Computed values

At the MACE-MPA-0 (machine-learned potential) level, AuInSTe [Cc] shows a heat of formation of -0.30 eV per atom.